First-principles data

Compound; Theory; Remark; Allen-Feldman thermal conductivity at 100 K [W/m-K]; Allen-Feldman thermal conductivity at 150 K [W/m-K]; Allen-Feldman thermal conductivity at 200 K [W/m-K]; Allen-Feldman thermal conductivity at 250 K [W/m-K]; Allen-Feldman thermal conductivity at 400 K [W/m-K]; Allen-Feldman thermal conductivity at 500 K [W/m-K]
a-O63.64La18.18Hf18.18; r2SCAN+rVV10; "a learned potential made the glass; this method failed its lab check; its conductivities tend to be low"; 0.416; 0.554; 0.651; 0.716; 0.815; 0.843
a-(SiO2)0.5(BaO)0.33(TiO2)0.17; r2SCAN+rVV10; "a learned potential made the glass; this method failed its lab check; its conductivities tend to be low"; 0.329; 0.423; 0.487; 0.533; 0.615; 0.645